DFT results

| Formula | Symmetry | System | Method | Remark | Result |
|---|---|---|---|---|---|
| Al on Si's site with added H near the interface of nitrided SiO2 on the polar faces of 4H-SiC | - | 5.8 Å deep on the 4H-SiC side of interface 1, nitrided SiO2/Si-face 4H-SiC(0001) | HISS | one site in one model; not checked against measurements | H binding energy at fixed charge state q = 0 (free-atom reference, positive = bound) 2.30 eV; H binding energy at fixed charge state q = -1 (free-atom reference, positive = bound) -0.85 eV; binding energy relative to an isolated H atom (positive if bound) with the Fermi level at the 4H-SiC valence band maximum 2.59 eV; binding energy relative to an isolated H atom with the Fermi level at midgap of 4H-SiC (positive = bound) 1.31 eV; binding energy with respect to free atomic hydrogen for a Fermi level at the 4H-SiC conduction-band edge (positive means favourable) 0.67 eV |
| scandium mononitride | Fm-3m | stretched along [111], otherwise unconstrained | r2SCAN | past the first instability in r2SCAN | ε_trans along [1-10] at ε_axial = +40% -0.1 %; ε_trans along [1-10] at ε_axial = +42.5% 0.1 %; ε_trans along [1-10] at ε_axial = +45% -0.1 % |
| the reaction Ni(iPr-dad)2* → Ni(CH3CH(CH3)NCHCHNC(CH3)CH3)(iPr-dad)* + H* on Ni/Si-terminated NiSi(111) precovered with 1.3 N(CH3)2 per nm² | - | 1.54 nm² cell, iPr-dad: 1,4-diisopropyl-1,4-diazabutadiene | harmonic transition-state theory on r²SCAN+rVV10//rev-vdW-DF2 | the same calculation in rev-vdW-DF2 missed its lab check on clean surfaces' barriers; may be too fast, as any rise to the separated fragments isn't counted | log10(k_1/s⁻¹), forward step, T = 200 °C 7.4; log10(k_1/s⁻¹), forward step, T = 300 °C 8.4; log10(k_1/s⁻¹), forward step, T = 400 °C 9.1 |
| atomic H adsorbed on Al-terminated Al3Ta(110) precovered with 21.5 H per nm² | - | supercell area of 1.4 nm² | optB88-vdW//rev-vdW-DF2 | the same calculation in rev-vdW-DF2 missed its lab check on clean surfaces; the layer rearranges into a higher form than its reference, and a lower one may exist; the layer is metastable | energy of formation from H2(g) 0.30 eV; adsorption energy difference from the bare surface (positive if weaker) 0.25 eV |
| InAl3P4 | P-43m | Sn at the In position, ordered alloy | HSE06 | a further charge may be stable; this method missed its lab check | highest stable defect charge state 1 e; lower limit of the stable charge states 0.00 e |
| fluorinated monoclinic HfO2(-111), with 18.3 F per nm² | - | ligand transfer F* + Al(CH3)3 → CH3* + AlF(CH3)2, which hands CH3 to a top Hf atom (originally bonded to 5 F and 3 O; already with 2 CH3 in place of as many F), 1.31 nm² cell | ωB97M-V//r²SCAN+rVV10 | r2SCAN+rVV10 missed its lab check on barriers; a higher saddle may lie on the way; a surface atom is also pulled from its site; the barrier may be largely the molecule's release from another site; the saddle covers only part of the step; the starting surface has a lower form; the surface is metastable, as it has a lower form | E(TS) − E(adsorbed state) 0.80 eV; saddle-point energy relative to the separated reactants -0.05 eV; E_TS − E_products(ads) 1.18 eV; largest cumulative energy rise from any state to a later one on the reaction and desorption pathway 2.23 eV |
| dissociation step *CH3C(C)CH → *CH3CCH + *C on the (110) facet of CoAl terminated by both Al and Co | - | - | harmonic transition-state theory on RPBE//rev-vdW-DF2 | - | log10 k_b (s⁻¹ per site, unit coverages) at 300 °C 1.5 |
| formation of Ga(OH)2(NH2)(H2O) and GaFCl(OH)(H2O) from HCl and Ga(OH)2(NHGaF(OH)(H2O))(H2O) in aqueous solution | - | 1 M undissociated species in pure water, implicit solvent only | LC-ωPBE-D3(BJ)/SMD//B3LYP-D4 | checked against only a few measurements | ΔG_rxn at 25 °C -60.7 kJ mol⁻¹ |
| hexagonal gallium(III) nitride | - | F interstitial paired with In at the Ga position, charge 0, spin 1/2, about C1 symmetry, nucleus: Ga with 4 N at 1.93 to 1.99 Å and 1 F at 2.01 Å, 1.99 Å from the atom with the most spin | PBEsol on HSE06 geometries | this charge is never the stable one; the isotropic part lacks core polarization | gallium-69 contact hyperfine constant -51.5 MHz; b(⁶⁹Ga) (axial hf term, A∥ = a + 2b) -0.91 MHz |
| zinc-blende indium(III) phosphide | F-43m | Rh at the In position, μ_tot(q = +2) = 0 μB, μ_tot(q = +1) = 1 μB | DD-r²SCAN + one-dimensional multiphonon theory with HSE06 coupling | such values missed their lab check badly, and real capture can be far faster | direct NMP hole capture cross section, 300 K, charge state +1 2.5e-15 cm² |
| unmodified RuO2 (110) surface | - | ordered monolayer of the carboxylic acid C5H10O2 (R-COOH → RCOO* + H*, R = butyl, H* on a surface anion), 1-molecule cell, 2.55 molecules/nm² | r²SCAN+rVV10 on rev-vdW-DF2 geometries | not checked against measurements; r2SCAN+rVV10's magnetism here may be an artefact; without spin, though the layer may be magnetic | reaction energy per molecule relative to the uncoated surface and gas-phase molecules (negative = favorable) -3.28 eV |
| hydroxylated (111) surface of bixbyite In2O3 with a bridging OH density of 3.4 nm⁻² | - | gain peak (mostly the O-H stretch of weakly hydrogen-bonded OH bonded to three In) in the infrared difference spectrum (after less before, reacting groups only, field normal to the surface, 20 cm-1 line width) of the step O-H* + HfCl4 → O-HfCl3* + HCl, 1.8 nm² surface cell | r²SCAN+rVV10 | not checked against measurements; the product may have lower forms | IR intensity increase ΔI per cell, as one line of the same peak height 87 km/mol |
| nitrogen on the oxygen site near the interface of a-Al2O3 on a-InGaZnO4 | - | 3-coordinated site (all Al) in amorphous Al2O3, 5.2 Å away from interface 2 | HISS | one site in one model; a metastable level in HSE06; includes a wider rearrangement of the stack; not converged with the cell's size; an unsure charge correction; the same calculation in HSE06 missed its lab check | (+3/+2) charge transition level above the VBM of amorphous InGaZnO4 2.23 eV |
| unsupported (110) nanosheet comprising 6 cationic layers of t-Hf0.5Zr0.5O2 (P42/nmc) | - | hkl for a 3.6 × 3.6 × 5.2 Å cell, Hf/Zr planes alternating, +2 O (peroxide) per face per 26 Å² | r²SCAN on r²SCAN+rVV10 geometries | not checked against measurements; it may have no barrier to the lower form; only metastable | E_surf (mean of both faces, relative to the crystal and free O2 at 0 K) 1.9 J m-2; E_rel w.r.t. monoclinic P21/c bulk and O2(g) at 0 K 628.7 meV per cation |
| HfSSe(Se-Hf-S)/HfSe2 in AbC AbC stacking, HfSSe on top and its atoms listed from the bottom | - | bottom-up stacking notation, uppercase anions, strained into a commensurate 1×1 cell | rev-vdW-DF2 | not checked against measurements | change in electrostatic potential from the bottom vacuum to the top vacuum 37.5 mV; rigid-layer shear mode frequency 16.2 cm⁻¹; wavenumber of the rigid-layer breathing mode 29.3 cm⁻¹ |
| unsupported (101) nanosheet comprising 6 cationic layers of t-Hf0.5Zr0.5O2 (P42/nmc) | - | hkl in the 3.6 × 3.6 × 5.2 Å setting, alternating-plane Hf/Zr ordering, unpassivated, 1 Mg-substituted Hf sites and 1 O vacancy per 45 Å² cell, dopants in the second cation layer | r²SCAN+rVV10 | not checked against measurements; the doped film is only metastable | Mg doping energy relative to NaCl-structure MgO as reactant and monoclinic HfO2 as product 0.172 eV per Mg; change in the vacuum level difference across the slab relative to the undoped slab (surface closer to the dopants minus surface farther away) -0.99 eV |
| otherwise hydrogen-covered silicon (110) face | - | band of the Si-H stretch of SiH bonded to three Si (2 modes per cell) beside the reacting site before the step BH3(g) → BH2* + H* (at two bonded surface atoms (bare Si and bare Si)), 1.3 nm² surface cell | r²SCAN+rVV10 | not checked against measurements | infrared intensity per cell for polarization perpendicular to the surface 20 km/mol |
| silanol-bearing α-cristobalite SiO2(101) (4.9 single SiOH/nm²) | - | one impact of a neutral 50 eV Ar atom, incident along the normal, aimed at a point 0.1 Å from the highest Si atom, on a line that passes 0.87 Å from O at the top and 1.68 Å from H 0.1 Å above the top, slab at 0 K, depths below the host's highest atom, negative above it | r²SCAN molecular dynamics | one trajectory, not a mean | kinetic energy of the impinging particle at a simulation time of 0.8 fs 50.00 eV; kinetic energy of the impinging particle at a simulation time of 5 fs 49.83 eV; kinetic energy of the impinging particle at a simulation time of 9.2 fs 48.29 eV; kinetic energy of the impinging particle at a simulation time of 13.4 fs 40.63 eV; kinetic energy of the impinging particle at a simulation time of 19 fs 27.40 eV; kinetic energy of the impinging particle at a simulation time of 25.6 fs 15.98 eV |
| chromium substituting for molybdenum next to one hydrogen adatom in free-standing monolayer 2H-MoSe2 | - | - | dielectric-dependent range-separated hybrid r²SCAN | - | ground-state charge for electron chemical potential at midgap 0.00 e; most positive thermodynamically stable charge 1 e; lower limit of the stable charge-state range -1 e |
| iridium | Fm-3m | cleavage fracture along a (111) sheet of He_i defects, 3.91 He atoms/nm² (1 per 4 primitive surface cells), charge-neutral supercell, cleaved between atomic layers 2.22 Å apart | PBEsol on rescaled r²SCAN geometries | not checked against measurements | change in work of separation per He solute atom vs. the undoped crystal, without surface relaxation -3.49 eV; rigid-block cohesive strength estimated at the separation of maximum traction in r2SCAN 25.3 GPa; relative shift of the maximum traction from the pure-crystal value, estimated at the opening of maximum traction in r2SCAN -43.4 % |
| zinc blende AlN with P on 8.33% of the anion sites | - | stress-free, Al48P4N44 cell | r²SCAN+rVV10 | not checked against measurements | a-axis lattice constant 4.451 Å |
| HfSiO4 | I41/amd | interstitial Ar | DD-RSH-CAM | the carriers may be the host's own; a lower state may be missing; this method missed its lab check | trap level E_t − E_v (0/-2) 7.14 eV; trap depth E_c − E_t (0/-2) 1.75 eV |
| Zn-substituted wurtzite BeO (33.3% cation-site substitution) | - | fully relaxed, one Be32Zn16O48 SQS, uniform switching through the layered hexagonal (P6_3/mmc) structure | r2SCAN | - | spontaneous polarization P_s (half the switched charge along c) 108.3 μC cm⁻² |
| wurtzite AlN with 12.5% Sr and 12.5% Sn on the cation sublattice | - | fully relaxed, one Al36Sr6Sn6N48 SQS, uniform switching through the layered hexagonal (P6_3/mmc) structure | r²SCAN+rVV10 | - | average displacement of the anions with respect to the cations 1.223 Å; mean effective charge of an anion over its switching displacement -2.99 e |
| alpha-aluminium oxide | R-3c | La at the Al position paired with C at the Al position, charge 0, C1 symmetry, local vibrational mode: the highest of 3 | PBEsol at r²SCAN's lattice | its lab check passed, but had no case like this | harmonic vibrational wavenumber 1292 cm⁻¹ |
| gallium zinc oxide (amorphous, 1 Ga per 2 Zn) | - | Ga atom (bonded to 4 O; 3.51 Å from the defect) at interstitial H (charge -1; as a hydroxyl; nearest metals Zn at 2.4 Å, Zn at 2.4 Å, Zn at 2.4 Å, Zn at 2.7 Å and Ga at 2.9 Å) | LAK on r²SCAN geometries | such values missed their lab check; a learned potential made the glass; it may ionize in a larger cell; metals trap two of the electrons, and in HSE06 such forms are almost never as stable as charge +1; includes a lasting rearrangement of the glass | ⁷¹Ga quadrupole coupling constant (C_Q) 15.6 MHz |
| amorphous mixed oxide of indium, gallium and zinc in the atomic proportions 1:4:1 | - | O atom (bonded to 1 In and 2 Ga; 3.29 Å from the defect) at an O vacancy (charge 0; the missing O was bonded to 1 Ga and 2 Zn; nearest metals Zn at 1.5 Å, Ga at 1.7 Å, Zn at 1.9 Å, Ga at 3.2 Å and In at 3.6 Å) | r2SCAN | not checked against measurements; a learned potential made the glass; includes a lasting rearrangement of the glass; with the core hole its sign may differ | initial-state contribution to the O 1s binding energy shift from the average over O atoms in the defect-free film 0.53 eV; initial-state O 1s core-level shift (CLS) from the same atom's binding energy in the pristine structure -0.07 eV |
| aqueous [SbOF3(OH)2]²⁻ ion | - | octahedral, S = 0 | B3LYP-D4/C-PCM with no outer waters | - | shortest bonded Sb–F distance 2.010 Å; longest Sb–F bond 2.016 Å; bond distance between antimony and the oxo oxygen 1.889 Å; minimum antimony–oxygen bond length to an OH ligand 2.017 Å; longest Sb–O(hydroxide) bond length 2.022 Å |
| wurtzite aluminum nitride | P63mc | Al-on-N antisite, overall spin moment 1 μB when the defect charge is +3, 0 μB when it is +2, metastable arrangement when it is +2 | r²SCAN + one-dimensional multiphonon theory with HSE06 coupling | one charge is never the lowest (negative U); the repulsion is overstated; such values missed their lab check badly, and real capture can be far faster | direct NMP hole capture cross section, 300 K, charge state +2 1.9e-24 cm² |
| zinc(II) sulfide | F-43m | antiphase boundary with (112) as its boundary plane, rigidly shifted along the boundary plane from the ideal structure, averaged over two inequivalent boundaries | HSE06 on r²SCAN geometries | not checked against measurements; the cell has little or no gap; the two boundaries charge each other, so it depends on their spacing | fault energy per unit area 2680 mJ/m² |
| aqueous-phase hydrolysis of the In-O linkage by water in the In(OH)F(H2O)-OIn(OH)2(H2O) cluster representing In2O3 | - | pure-water hydrolysis, 3 explicit water molecules added | PBE0-D3(BJ)/SMD//B3LYP-D4 | this method missed its lab check; the metal has fewer neighbors than in many solids, so may react far more easily than its film; the metal may hold too few waters; ωB97M-V's barriers on metals are below measured ones; forms with a further bridge, which can be much lower, were left out | maximum Gibbs energy rise from the reactants or any minimum to a later transition state at 25 °C 29.4 kJ mol⁻¹; decadic logarithm of the Eyring–Polanyi rate per bond in s⁻¹ at 25 °C in neat water 7.7 |
| cleavage of H from cyclo[CH2CH2CH2CH2CH]*, yielding cyclo[CH2CH2CH2CHCH]* and H*, on the (101) facet of Al/Cu-terminated θ-CuAl2 | - | - | r²SCAN+rVV10//rev-vdW-DF2 | the same calculation in rev-vdW-DF2 missed its lab check | energy barrier for the surface reaction from the adsorbed initial state 1.19 eV |